- tetragonal AgBHg<sub>2</sub>Se<sub>4</sub> in I-4, no. 82: TASK theoretical E<sub>g</sub> 0.4 eV
- tetragonal Al<sub>2</sub>BGaN<sub>4</sub> in I-4, no. 82, Sn<sub>Ga</sub> center, sublattice concentration 1/5: DFT (PBEsol) theoretical widest gap in the density of states around E<sub>F</sub> 2.882 eV, theoretical energy gap between occupied and unoccupied states 0.000 eV
- rhombohedral C<sub>3</sub>NTi<sub>2</sub>V<sub>2</sub> in R-3m, no. 166: SevenNet-l3i5 (machine-learned potential) volume 9 Å³/atom
- CdGeP<sub>2</sub> chalcopyrite, Br<sub>P</sub> center, sublattice concentration 1/16: DFT (PBEsol) theoretical widest gap in the density of states around E<sub>F</sub> 0.366 eV, theoretical energy gap between occupied and unoccupied states 0.366 eV; vs experiment: undoped CdGeP2 (chalcopyrite, I-42d): band gap 1.8 eV (298 K)
- Sr3ScTa2O9 in P-3m1, neutral Sc-on-Sr antisite (site 2 of 2), 30-atom cell: HSE06 hybrid DFT average DOS within approximately ±0.4 eV of the Fermi level 0.144 states/eV per atom
- tetragonal AsNiZn in P4/nmm, no. 129, neutral Zn<sub>Ni</sub> center, 24-atom cell, chemical potentials of the pure elements: DFT-LDA (remark: doubtful: it includes the strain energy of another functional's geometry) defect formation energy 0.8 eV
- monoclinic N<sub>6</sub>Zn in C2, no. 5, Tl<sub>Zn</sub> center, sublattice concentration 1/4: AM05 net spin magnetisation per cell 0.974 Bohr magnetons, maximum local spin moment 0.219 Bohr magnetons
- TlSe-type InKS<sub>2</sub>, (1 0 0) slab, slab thickness = 15.4 Å: PBEsol+D3 VBM depth below vacuum 6.1 eV
- orthorhombic HfO<sub>8</sub>Zr<sub>3</sub> in Pmm2, no. 25, neutral Va<sub>O</sub> center (site 1 of 6), 24-atom cell, chemical potentials of the pure elements: MACE-MPA-0+D3(BJ) (machine-learned potential) defect formation energy 6.2 eV
- Pt<sub>3</sub>Ti, film, in (100) orientation,, approximately 8 Å thick: v2-sregTM average DOS within approximately ±0.2 eV of the Fermi level 0.844 states/eV per atom
- orthorhombic Ge<sub>2</sub>Hf<sub>3</sub>Ni in Pnma, no. 62, (1 0 0) slab, slab thickness = 10.6 Å: r2SCAN meta-GGA surface formation energy 1.9 J/m^2
- RhSnTe in P21/c, (010) surface, 9.9 Å film: HISS+SOC (remark: doubtful: the gap is so narrow that the bands may be crossed or inverted) theoretical E<sub>g</sub> (direct) 0.311 eV
- CsCl-type IrSc, (1 1 0) slab, slab thickness = 6.8 Å: r2SCAN meta-GGA work function φ 4.2 eV
- orthorhombic PtRhY in Imma, no. 74, neutral Y<sub>Pt</sub> center, calculated in a cell of 36 atoms: AM05 average DOS within approximately ±0.4 eV of the Fermi level 0.740 states/eV per atom
- Ta2MoGa2 in P4/mbm, (100) surface, 13.4 Å film: PET-OMAD-S (machine-learned potential) surface formation energy 2.6 J/m^2
- pyrochlore-type In<sub>2</sub>O<sub>7</sub>Si<sub>2</sub>, Pt<sub>In</sub> center, sublattice concentration 1/8: TASK net spin magnetisation per cell 1 Bohr magnetons, maximum local spin moment 0.649 Bohr magnetons